Simulation summary

formula  symmetry  system  theory  surface energy [J/m2]
antimony(III) oxyfluoride  P212121  (101) facet  r2SCAN+D4  0.2
Rb2 S2 Te1  Cmc21  (111) facet  r2SCAN+rVV10  0.3